Calculated properties

rhombohedral Pt₃In₄ in R3̄m, Mg-for-In substitution (7-fold site), 1 out of 16 | OFR2 (remark: doubtful: it includes the strain energy of another functional's geometry) | energy of substitution: -0.3 eV
MgCd2ZnTe4 in R3m, Sb substituting for Te (next to 1 Cd and 3 Zn), 1 in 16 | DFT-PBEsol | energy of substitution: 1.5 eV
rhombohedral GaAl₆P₂As₅ in R3m, neutral As vacancy defect (site 3 of 5), calculated in a cell of 42 atoms | DFT-r2SCAN | average outward relaxation of the first-neighbor shell around the defect: -0.251 Å | max. displacement of host atoms: 0.503 Å
trigonal NiAuSnSb in P3m1 | MACE-MPA-0 (machine-learned potential) | lowest optical-branch frequency at the BZ center (negative for an imaginary mode): 71.42 1/cm